We ran DFT (r2SCAN) on the point defect Pb_Zr in HfZrO4 in No. 65 (remark: this charge state isn't settled) and found that its shortest Pb–O bond length, q = +1 is 2.13 Å and its off-center displacement of Pb (charge state +1) is 0.09 Å. When the point defect Pb_Hf in t-HfO2 is calculated with DD-RSH-CAM (remark: this charge state isn't settled), the shortest Pb–O bond length, q = -3 is 2.41 Å and the off-center displacement of Pb (charge state -3) is 0.05 Å.